We ran r2SCAN on TaNbB4 in Cmcm and found that its root mean square Fermi velocity is 8.67 10⁵ m/s.
When NbRh2B2 in P31, trigonal is calculated with r2SCAN, the root mean square Fermi velocity is 1.66 10⁵ m/s.
We ran r2SCAN on Ru2VGa in I4/mmm, tetragonal and found that its root mean square Fermi velocity is 2.62 10⁵ m/s.
When tetragonal W5Si3 is calculated with r2SCAN, the root mean square Fermi velocity is 4.02 10⁵ m/s.
When Nb2Pd in P-3m1, trigonal is calculated with r2SCAN, the root mean square Fermi velocity is 4.26 10⁵ m/s.
When WAl4 in Cm, monoclinic is calculated with r2SCAN, the root mean square Fermi velocity is 3.03 10⁵ m/s.
We ran r2SCAN on NiCuBe2 in P4/mmm, tetragonal and found that its root mean square Fermi velocity is 7.53 10⁵ m/s.
We ran r2SCAN on TiTaSe4 in P2/m, monoclinic and found that its root mean square Fermi velocity is 5.33 10⁵ m/s and its difference between the maximum and minimum plasma frequencies (r2SCAN) is 3.18 eV.
When Ni2BeGa in Fm-3m, cubic is calculated with r2SCAN, the root mean square Fermi velocity is 6.35 10⁵ m/s.
When YRuSi in Pnma, orthorhombic is calculated with r2SCAN, the root mean square Fermi velocity is 2.74 10⁵ m/s.
We ran r2SCAN on Mn3NiH in P-4m2 and found that its root mean square Fermi velocity is 2.74 10⁵ m/s.
When BiNbS2 in R3m, rhombohedral is calculated with r2SCAN, the root mean square Fermi velocity is 8.61 10⁵ m/s and the intermediate plasma frequency ωp normalized to the smallest ωp is 7.9.
We ran r2SCAN on Pt5P2 in C2/c, monoclinic and found that its root mean square Fermi velocity is 4.24 10⁵ m/s.
We ran r2SCAN on Lu2NBr2 in R-3m and found that its root mean square Fermi velocity is 5.90 10⁵ m/s and its mean in-plane plasma energy ħω_p from r²SCAN is 4.09 eV.
When Y3RhCu in R3, rhombohedral is calculated with r2SCAN, the root mean square Fermi velocity is 1.39 10⁵ m/s.
We ran r2SCAN on LiIrBe2 in Fm-3m and found that its root mean square Fermi velocity is 10.64 10⁵ m/s.